First-principles data

* InGaZnO$_4$ (amorphous), O atom (bonded to 1 In, 1 Ga and 2 Zn at 1.89 to 2.15 Å), defect-free, quenched sample 6: r2SCAN (remark: such values missed their lab check; a learned potential made the glass) ¹⁷O quadrupolar coupling constant C_Q 3.64 MHz, asymmetry η$_Q$ of the quadrupole coupling tensor 0.25
* reaction Ru(CH3CH)Cp(CO)2* → RuCp(CO)2* + CH3CH* on Ru(10-11): RPBE//rev-vdW-DF2 (remark: this method puts whole depositions too far uphill) Δ$_r$E for separately adsorbed species -0.90 eV
* amorphous SiO2 with 4.1 OH per nm², reaction [CO2]H* + RuO4 → [CO2]ORuO2(OH)* at a full inhibitor layer of HCOOH (bound by HCOOH + OH* → CHO2* + H2O; 4.1 per nm²), 1.45 nm² cell: r2SCAN+rVV10 (remark: an unconfirmed saddle; one patch of a glass that a learned potential made; the slab has a lower form) transition-state Bader charge of the reacting C atom 1.67 e, transition-state Bader charge of the reacting H atom 0.34 e
* aluminum nitride, Ba$_\text{Al}$ center: HSE06 (remark: the host's gap may be too narrow; not checked against measurements) ε(2+/+) − E$_v$ 0.49 eV, E$_c$ − ε(2+/+) 5.11 eV, ε(+/0) − E$_v$ 0.91 eV, donor ionization energy (+/0) 4.69 eV, acceptor ionization energy (0/−) 1.53 eV, E$_c$ − ε(0/−) 4.07 eV